When Nb4ZnGa (P4/mcc, #124) is calculated with r²SCAN, the unscreened plasma energy of free electrons is 3.52 eV, the least unscreened plasma energy over polarisations is 3.06 eV, the lowest plasmon is 18.60 eV, the sunlight absorbed by an opaque piece is 40 %, the daylight through a 10 nm film is 19 % and the width of hyperbolic range is 0.00 eV.

We ran r²SCAN on MgNb2Pd9 (P4/mmm, #123) and found that its shear modulus is 84.9 GPa, its Young's modulus is 221 GPa, its Poisson ratio is 0.30, its density is 10.6 g/cm³, its hydrostatic bulk modulus is 184 GPa and its universal anisotropy index is 0.36.

When Mg2Zn4Ga5 (Immm) is calculated with r²SCAN, the permittivity at 633 nm (ε1) is -37 and the permittivity at 633 nm (ε2) is 28.

We ran r²SCAN on Ag6AuGe (Amm2, #38) and found that its plasma frequency is 5.59 eV, its rms Fermi velocity is 8.83 ×10⁵ m/s, its resistivity times mean free path is 14.7 ×10⁻¹⁶ Ω m², its lowest plasma frequency is 4.97 eV, its highest plasma frequency is 6.43 eV and its resistivity times mean free path along best axis is 12.1 ×10⁻¹⁶ Ω m².